Calculations on a neutral missing tantalum atom (v_Ta) (next to 7 Ta and 7 W) in Ta7W5 (Cmmm) (supercell size: 24 atoms) with mBEEF yield a DOS within ~0.4 eV of E_F of 0.857 states/eV per atom.
With PET-OMat-S (machine-learned potential), we obtain for Mn4Rh4Co3IrSi4 (P-43m) an enthalpy of formation of -0.48 eV per atom.
With DFT-r2SCAN, we obtain for TaMo3W2Al2 (I4mm) a calculated density of 11.68 g/cm3, a mean NN distance of 2.733 Å, a lattice parameter a of 4.659 Å, a unit-cell parameter c of 11.66 Å, a Ta–neighbour distance averaged over the 14 closest atoms of 2.931 Å and a Mo–neighbour distance averaged over the 14 closest atoms of 2.927 Å.
With DFT-HSE06, we obtain for V5Mo4Rh (P4/mmm) a DOS within ~0.2 eV of E_F of 0.478 states/eV per atom.